First-principles data

Within r2SCAN+U, Ba3Fe2TiO9 (space group P-3m1) is found to have a magnetic polarization J of 0.50 T and a spin polarization of the density of states at the Fermi level of 5 %.
Within r2SCAN+rVV10, the Ba-Ag-Ga compound Ba6Ag2Ga (space group Fmmm) is found to have a magnetic polarization J of 0.001 T and a spin polarization of the density of states at the Fermi level of 2 %.
the Pu-Al compound Pu3Al (space group Pm-3m) was studied in DFT (r2SCAN), where its magnetic polarization J equals 2.04 T and its spin polarization of the density of states at the Fermi level equals 9 %.
Pu4Cl5F4 (space group I4/m) was studied in r2SCAN+U, where its magnetic polarization J equals 1.04 T and its spin polarization of the density of states at the Fermi level equals 100 %.
Within DFT (r2SCAN), the Ca-Sc-Ni compound Ca2ScNi9 (space group R-3m) is found to have a magnetic polarization J of 0.18 T and a spin polarization of the density of states at the Fermi level of -38 %.
Within DFT (r2SCAN), Ni5GaB (space group P4/mmm) is found to have a magnetic polarization J of 0.20 T and a spin polarization of the density of states at the Fermi level of -55 %.
Within DFT (r2SCAN), UPu2S6 (space group Immm) is found to have a magnetic polarization J of 0.57 T and a spin polarization of the density of states at the Fermi level of 100 %.
Within DFT (r2SCAN), MnFeZn2 (space group Cmmm) is found to have a magnetic polarization J of 1.30 T and a spin polarization of the density of states at the Fermi level of -55 %.
Within r2SCAN+U, Rb2PuO3 (rubidium plutonium oxide) (space group C2/m) is found to have a magnetic polarization J of 0.41 T.
CoInSn4 (space group C2/c) was studied in DFT (r2SCAN), where its magnetic polarization J equals 0.064 T and its spin polarization of the density of states at the Fermi level equals -10 %.
the Co-Ir-Ga compound Co2Ir6Ga (space group P4_2/mnm) was studied in DFT (r2SCAN), where its magnetic polarization J equals 0.47 T and its spin polarization of the density of states at the Fermi level equals 3 %.
BaCa3Pd (space group Pm-3m) was studied in DFT (r2SCAN), where its magnetic polarization J equals 0.031 T and its spin polarization of the density of states at the Fermi level equals -47 %.